DFT results

| Compound | System | Functional | Remark | Result |
|---|---|---|---|---|
| the third transition state in the aqueous cleavage of the Sn-O bond of Sn(OH)3-OZn(OH)(H2O)2 (a cluster model of an oxide of In, Ga, Zn or Sn, such as IGZO or ITO) by HF with H3O⁺ | 3 further explicit waters, etchant at 1 mol/L, its parts already together, a path on which the metal first binds the new group; at this point: Sn-O breaks | ωB97M-V/SMD//B3LYP-D4 | - | Sn-O Wiberg bond order (bond to the leaving group) 0.08 |
| second intermediate in the aqueous cleavage of the Sn-O bond of SnF3-OSi(OH)3 (a cluster model of a silicate of Sn) by H2O2 (keeping its O-O bond) | 3 further explicit waters, etchant at 1 mol/L, a path on which the metal first binds the new group; at this point: with the bond whole and a new group other than water on the metal | ωB97M-V/SMD//B3LYP-D4 | - | Sn-O Wiberg bond order (bond to the leaving group) 0.34; intrinsic atomic orbital charge on the central Sn 2.08 e; intrinsic atomic orbital charge on the leaving O -0.89 e |
| first transition state in the aqueous cleavage of the Sn-O bond of Sn(CH3)(OH)2-OSn(OH)2CH3 (a cluster model of a tin-oxo resist) by HF with H3O⁺ | 3 further explicit waters, etchant at 1 mol/L, its parts already together, a path on which the metal first binds the new group; at this point: Sn-F forms and H transfer | ωB97M-V/SMD//B3LYP-D4 | the vibrations don't confirm a saddle | Sn-O Wiberg bond order (bond to the leaving group) 0.53; intrinsic atomic orbital charge on the central Sn 1.86 e; intrinsic atomic orbital charge on the leaving O -0.84 e; Sn-F Wiberg bond order (forming bond) 0.06 |